Simulation summary

With LAK on r2SCAN geometries, we obtain for an In atom (bonded to 6 O; to 5 O without the defect; 2.62 Å from the defect) at an O vacancy holding two H (charge 0; as two H on metals; the missing O was bonded to 2 In and 2 Ga; nearest metals In at 1.9 Å, Ga at 2.1 Å, In at 2.1 Å, Ga at 2.9 Å and Ga at 3.4 Å) in In-Ga-O in the amorphous phase (In:Ga at. ratio 2:1) (remark: such values missed their lab check, which had only other elements; a learned potential made the glass; includes a lasting rearrangement of the glass) a nuclear quadrupole interaction constant C_Q(¹¹⁵In) of 164 MHz.
With r2SCAN+rVV10//rev-vdW-DF2, we obtain for the reaction CO2* → CO* + O* on Ru/Si-terminated CsCl-type RuSi(110) precovered with 6.2 CO per nm² (0.97 nm² cell) (remark: the same calculation in rev-vdW-DF2 missed its lab check on clean surfaces' barriers) a transition-state energy relative to the adsorbed reactant of 0.09 eV, an E_TS − E(separately adsorbed products) of 1.10 eV and a ΔΔE_TS (covered − clean, each vs. gas phase) of -0.22 eV.
With PBEsol on r2SCAN+rVV10 geometries, we obtain for (V, N) co-doped rutile TiO₂ with 1 V replacing Ti and 1 N replacing O in 16 formula units (lowest-energy configuration in the search, zero-stress geometry, symmetry Cm, a ≤ b along the parent rutile axes) (remark: not checked against measurements) a site-averaged aa component of the Ti Born effective charge tensor of 6.24 e, a mean Born effective charge Z*_bb of Ti of 6.24 e, a mean titanium Born dynamical charge along c of 7.56 e, a site-averaged aa component of the V Born effective charge tensor of 5.51 e, a mean Born effective charge Z*_bb of V of 5.51 e and a mean vanadium Born dynamical charge along c of 5.71 e.
Calculations on co-substituted orthorhombic HfO₂ (space group Pbcn, No. 60) with 3.12% La occupancy of the cation sites and 1.56% H occupancy of the anion sites (stress-free, Hf₃₁LaO₆₃H SQS supercell, one configuration) with r2SCAN+rVV10 yield a mean q_B(La) of 2.15 e, a mean q_B(Hf) of 2.73 e, a mean q_B(O) of -1.37 e and a mean q_B(H) of -0.64 e.
Calculations on F on O's site next to Sr on Hf's site in monoclinic HfO2 in P21/c (charge 0, spin 1/2, on the O site with 3 Hf at a mean 2.08 Å, about C1 symmetry, nucleus: Hf with 7 O at 2.04 to 2.23 Å, 3.08 Å from the atom with the most spin) with PBEsol on HSE06 geometries (remark: this charge is never the stable one) yield a site spin magnetisation (Voronoi-cell integration) of -0.003 electrons.
With r2SCAN on r2SCAN+rVV10 geometries, we obtain for a C atom (in C5H9N2, which has no bond to the surface; bonded to H, C and N; one of 2 alike) of reacted 1,3-dimethylimidazol-2-ylidene (turned into C5H9N2 (with H from the slab, with no bond to the surface)) on a-SiO₂ capped with 2.1 trimethylsiloxy and 2.1 OH groups per nm² (0.69 nm⁻² coverage) (remark: one small patch, and a learned potential made the glass; the surface is metastable, as it has a lower form; other products may be lower) a Q_Bader of C (ground state) of 0.36 e, a Bader charge on C in the core-hole state, including the charge of the hole of -0.78 e and an increase in the adsorbate's Bader electron population with the core hole (an overestimate of the charge transfer) of 0.10.
Calculations on PtAl2 in Fm-3m (fluorite-type structure, under a constant hydrostatic pressure of 4 GPa, in tension along [100], other stresses relaxed, stress and strain counted from the hydrostatic state) with r²SCAN (remark: past the first instability in r2SCAN) yield a length of the most stretched Al–Al bond at 10% tensile strain of 3.216 Å, a length of the most stretched Al–Al bond at 12.5% tensile strain of 3.289 Å, a length of the most stretched Al–Al bond at 15% tensile strain of 3.362 Å, a length of the most stretched Al–Al bond at 17.5% tensile strain of 3.435 Å, a length of the most stretched Al–Al bond at 20% tensile strain of 3.508 Å and a length of the most stretched Al–Al bond at 22.5% tensile strain of 3.582 Å.
Calculations on an O atom (neighbours Ga at 1.86 Å (which has 5 O), Ga at 1.92 Å (6 O), Ga at 1.95 Å (5 O)) in Ga₂O₃ (amorphous) (no defects, quench #7) with r2SCAN ΔSCF (remark: not checked against measurements; a learned potential made the glass) yield an O 1s core-level shift (CLS) from the mean O binding energy in the pristine film of -0.99 eV.
With rev-vdW-DF2, we obtain for SiI₄* ⟶ SiI₃* + I* on the Si-terminated ZrSi₂(021) surface (c < a < b) (remark: this method missed its lab check; it probably has a faster way to split) a transition-state energy relative to the adsorbed reactant of 0.18 eV and an apparent activation barrier, referenced to the gas-phase reactant of -1.49 eV.
Calculations on SiH₂(CH₃)₂(g) + SiH₄(g) → 2 SiH₃CH₃(g) with transition-state theory with Eckart tunneling on r2SCAN-D4//ωB97X-D3(BJ) (remark: not checked against measurements) yield a log10 of the high-pressure-limit rate constant (cm³ molecule⁻¹ s⁻¹) at 100 °C of -52.7, a log10 of the high-pressure-limit rate constant (cm³ molecule⁻¹ s⁻¹) at 200 °C of -44.4, a log10 of the high-pressure-limit rate constant (cm³ molecule⁻¹ s⁻¹) at 300 °C of -38.9 and a log10 of the high-pressure-limit rate constant (cm³ molecule⁻¹ s⁻¹) at 400 °C of -35.1.
With binary-encounter-Bethe (BEB) theory on Hartree-Fock orbitals with an ωB97M-V threshold, we obtain for gaseous Co(CF3)(CO)3 (name: tricarbonyl(trifluoromethyl)cobalt) (remark: not checked against measurements; its ionization threshold is unsure; a ground state's spin is unsure) a total electron-impact ionization cross section Q_ion(10 eV) of 0.107 Å², a total electron-impact ionization cross section Q_ion(12 eV) of 0.262 Å², a total electron-impact ionization cross section Q_ion(15 eV) of 0.699 Å², a total electron-impact ionization cross section Q_ion(20 eV) of 2.01 Å², a total electron-impact ionization cross section Q_ion(30 eV) of 6.35 Å² and a total electron-impact ionization cross section Q_ion(50 eV) of 11.3 Å².
With harmonic transition-state theory on r2SCAN+rVV10//rev-vdW-DF2, we obtain for the reaction Al(C2H5)3* → Al(C2H5)2* + C2H5* on Al-terminated γ-TiAl(110) precovered with 6.6 I per nm² (1.37 nm² cell) (remark: the same calculation in rev-vdW-DF2 missed its lab check on clean surfaces' barriers; the surface itself rearranges; may include a further rebuilding of the surface; only an estimate, as no saddle converged; the slab's lower magnetic state isn't used; may be too fast, as any rise to the separated fragments isn't counted) a lg(k_fwd/s⁻¹) at 200 °C of -5.7, a lg(k_fwd/s⁻¹) at 300 °C of -2.9, a lg(k_fwd/s⁻¹) at 400 °C of -0.9 and a log10 of the reactive sticking probability at 300 °C, assuming no blocking by the layer of -14.2.
Calculations on an O atom (bonded to 2 In and 2 Zn; 2.94 Å from the defect) at an O vacancy with one H 4.1 Å away (charge -1; as H on metal; the missing O was bonded to 3 In and 1 Ga; the metals nearest to the vacant site are In at 1.6 Å, In at 1.7 Å, In at 2.5 Å, In at 3.3 Å and In at 3.4 Å) in amorphous oxide with a metal composition of In:Ga:Zn = 4:1:1 with r²SCAN (remark: not checked against measurements; a learned potential made the glass; it may ionize in a larger cell; metals trap two of the electrons, and in HSE06 such forms are almost never as stable as charge +1; without the cell's charged background, about 0.2 eV higher per unit of positive charge; with the core hole its sign may differ) yield an initial-state O 1s core-level binding energy shift relative to the O average in the defect-free film of -0.23 eV and an initial-state oxygen 1s core-electron binding energy minus that of the same atom without the defect of -0.20 eV.
Calculations on a random distribution of Mo on the Ta sublattice of Ta (elemental tantalum) in Im-3m, no. 229 (N_defects/N_sites = 3.0/100, static ions, directional average) with PBEsol + Kubo-Greenwood (remark: spin-orbit coupling, which is left out, would probably raise it) yield a ρ_0 of 2.6 micro-ohm cm and a residual electrical resistivity normalized by defect concentration of 0.87 μΩ cm per % of sites.
With PBEsol + SOC + Landauer transport, we obtain for the (33-62) twin boundary in WC-type WC (remark: the same calculation in r2SCAN missed its lab check on pure metals' clean boundaries) an area-normalized resistance of 11.2 fΩ m², an average probability of electron reflection of 75.5 % and a Landauer conductance per unit cross-sectional area of 0.06762 ×10¹⁵ S/m².
With harmonic transition-state theory on RPBE//rev-vdW-DF2, we obtain for the O-transfer step from adsorbed IrO₃ to the Ir(100) surface, IrO₃* → IrO₂* + O* (remark: no saddle, as the path falls straight to the products) a lg(k_fwd/s⁻¹) at 200 °C of 12.0, a lg(k_fwd/s⁻¹) at 300 °C of 12.1, a lg(k_fwd/s⁻¹) at 400 °C of 12.2 and a 300 °C reverse rate constant per site at unit coverages, log10(k/s⁻¹) of 2.6.
Calculations on the gas-phase reaction Si(CH₃)₂(OH)₂ + H₂O → Si(CH₃)(OH)₃ + CH₄ with PBE0-D3(BJ)//ωB97X-D3(BJ) yield a ΔH_rxn at 298 K of -108.6 kJ/mol.
Calculations on an O atom (bonded to 2 In and 2 Ga; 3.32 Å from the defect) at an O vacancy (charge +2; the missing O was bonded to 1 In and 2 Ga; nearest metals Ga at 2.5 Å, In at 2.7 Å, In at 3.4 Å, Ga at 3.6 Å and Ga at 3.7 Å) in In-Ga-O in the amorphous phase (In:Ga at. ratio 1:5) with r²SCAN (remark: such values missed their lab check; a learned potential made the glass; includes a lasting rearrangement of the glass) yield an electric quadrupole coupling constant C_Q of the O-17 nucleus of 2.82 MHz and a quadrupolar asymmetry of 0.27.
Calculations on a neutral S atom on Si's site in adsorbate-free Si(001)-(2×1) strained biaxially by −3.0% in the surface plane (2.22 nm² slab cell) with r2SCAN+rVV10 (remark: this method missed its lab check; may include the trapping of the dopant's carrier) yield an E_seg(9→1), top layer, negative = favourable of -3.19 eV, an energy of the atom in the second layer relative to the ninth layer of -1.33 eV, a segregation energy from the ninth to the third atomic layer (between the dimer rows), negative if favourable of -0.22 eV and an energy of the atom in the fourth layer between the dimer rows relative to the ninth layer of -0.22 eV.
Calculations on one triplet O2 molecule in amorphous phase of Y₂Si₂O₇ (at one cell's bottleneck, in a ring of 2 Y, 3 Si and 5 O atoms, centred 1.61 Å from the nearest atom of the undisturbed glass, closest contact O to O 2.32 Å) with r2SCAN+rVV10 (remark: not checked against measurements; a learned potential made the glass; bonds of the glass change; the search can miss sites where the gas takes an electron or reacts; a lower path may be missing) yield a gas permeation barrier, taken as the maximum insertion energy along the easiest path through the glass with respect to the free gas of 3.07 eV, an activation energy for diffusion, from the most stable site to the top of the easiest path through the glass of 3.07 eV and a zero-point energy (ZPE) correction to the energy barrier for permeation of 0.06 eV.
With GGA-PBEsol, we obtain for amorphous Co35W65 (melt-quenched, begun with parallel moments) (remark: not fully relaxed; a learned potential made the glass) an approximate Co share of the PDOS at E_F of 48 % and an approximate W share of the PDOS at E_F of 52 %.
Calculations on a single W adatom on Si(100)-(2×1), with one OH and one H on each dimer, and every OH on the same side of the row (with any surface reaction taken into account) with rev-vdW-DF2 (remark: the same calculation in r2SCAN+rVV10 missed its lab check; may include a change of the surface itself; an atom lies within the surface; it reacts with the surface, and a lower structure may well be missing) yield an adatom binding energy E_b, free-atom reference (positive = bound) of 5.48 eV.
With r²SCAN, we obtain for an In atom (bonded to 5 O; 2.84 Å from the defect) at interstitial H (charge +1; as a hydroxyl; nearest metals Zn at 2.5 Å, In at 2.7 Å, In at 2.8 Å, In at 2.8 Å and In at 3.4 Å) in amorphous oxide with a metal composition of In:Ga:Zn = 10:1:1 (remark: not checked against measurements; a learned potential made the glass; without the cell's charged background, about 0.2 eV higher per unit of positive charge; with the core hole its sign may differ) an initial-state In 1s core-level binding energy shift relative to the In average in the defect-free film of -0.01 eV and an initial-state indium 1s core-electron binding energy minus that of the same atom without the defect of -0.06 eV.
With RPBE//rev-vdW-DF2, we obtain for the reaction Co(acac)3* → Co(CH3C(O)CHC(CH2)O)(acac)2* + H* on Si-terminated CoSi2(111) precovered with 4.0 I per nm² (1.49 nm² cell, acac: acetylacetonate) an apparent activation barrier, referenced to the gas-phase reactant of 2.47 eV.
Calculations on a Zn atom (bonded to 5 O; 3.58 Å from the defect) at interstitial H (charge -1; as H on metal; nearest metals In at 1.9 Å, In at 1.9 Å, In at 2.5 Å, In at 3.1 Å and In at 3.4 Å) in In-Zn-O in the amorphous phase (In:Zn at. ratio 2:1) with r²SCAN (remark: such values missed their lab check; a learned potential made the glass; the structure isn't a minimum in HSE06; usually not the lowest form at this charge; includes a lasting rearrangement of the glass) yield a ⁶⁷Zn C_Q of -17.0 MHz and a quadrupolar asymmetry of 0.76.
With ωB97M-V//ωB97X-D3(BJ), we obtain for gas-phase negative ion formation via e⁻ + LaCl₃(CO) → LaCl₂(CO)⁻ + Cl (remark: not checked against measurements) a thermodynamic threshold (T = 0 K) of 3.86 eV.
Calculations on the cleavage of the Y–O bond by H₂O₂ (O–O bond retained) in water for the Y(OH)₂(H₂O)-OY(OH)₂(H₂O) cluster model of Y₂O₃ (1 M etchant, 3 extra explicit solvent waters, competing path to the lowest found, bond from metal to incoming group forms first) with r2SCAN-D4/SMD//B3LYP-D4 (remark: this method missed its lab check; the metal has fewer neighbors than in many solids, so may react far more easily than its film; the metal may hold too few waters; ωB97M-V's barriers on metals are below measured ones; forms with a further bridge, which can be much lower, were left out) yield an overall free-energy barrier ΔG‡ (25 °C, largest climb from the reactants or any earlier minimum) of 42.7 kJ/mol.
With HSE, we obtain for a germanium vacancy close to the interface between SiO₂ and Si₀.₇₅Ge₀.₂₅(110) strained to the Si lattice constant (6.8 Å from interface 1 on the Si₀.₇₅Ge₀.₂₅ side, at a site with 1 Ge and 3 Si nearest neighbours) (remark: one site in one model; this method missed its lab check) an isotropic part of the 29Si hyperfine tensor at the atom with the largest spin, charge state -1 of -352.9 MHz.
With rev-vdW-DF2 on r2SCAN+rVV10 geometries, we obtain for the reaction Si-O + NH3 → Si-NH2 + H-O of one molecule with one Si-O bond in amorphous Hf2Si2O5N2 (at one 1.61 Å bond picked for a low product, with the attacked Si bonded to 3 O and 1 N, and the leaving O to 1 Si and 1 Hf at an angle of 97° to the bond) (remark: barely checked against measurements; a learned potential made the glass; other bonds change too; probably about 0.2 eV too low, to judge by coupled cluster on molecules; the search is unsure in glasses with a metal; the highest of 2 saddles; includes the molecule's move from another atom, where it may react more easily) a barrier height from the molecule's lowest-energy configuration adjacent to the bond of 1.15 eV.
With HSE, we obtain for Mn replacing La in hexagonal lanthanum sesquioxide (charge +1, spin 3/2, about Cs symmetry, nucleus: La with 7 O at 2.35 to 2.71 Å, 4.02 Å from the atom with the most spin, mean of 2 alike) (remark: hardly checked against measurements for such a metal; this charge is never the stable one; the isotropic part lacks core polarization) a smallest-magnitude principal value of the HFC tensor A(¹³⁹La) of 5.71 MHz, a ¹³⁹La A-tensor principal component (intermediate in magnitude) of 6.11 MHz and a principal ¹³⁹La hyperfine coupling of largest magnitude of 8.27 MHz.
Calculations on the reaction ZrI* + H* → Zr* + HI* on Al-terminated D023-ZrAl3(110) with rev-vdW-DF2 (remark: this method puts whole depositions too far uphill) yield a surface reaction energy ΔE, each adsorbate in its own cell of 2.49 eV.
Calculations on the etch step (*Si)SiH3 → *SiH + SiH2(g) (SiH2 leaving; once the site has reacted with 2 H2) on Si0.5Ge0.5(100)-(2×1), with one H on each dimer atom (at the Si that starts bonded to H at 1.48, H at 1.49, H at 1.49 and Si at 2.35 Å, whose 1.48 Å bond breaks, whose 2.35 Å bond breaks, 1.22 nm² cell) with r2SCAN+rVV10 (remark: its k-points omit Γ, so the gap may be too wide; one random arrangement of the alloy) yield a HOMO level of the slab before the etch step (E_vac = 0) of -5.10 eV and a pre-reaction lowest unoccupied energy level of the slab with respect to vacuum of -3.30 eV.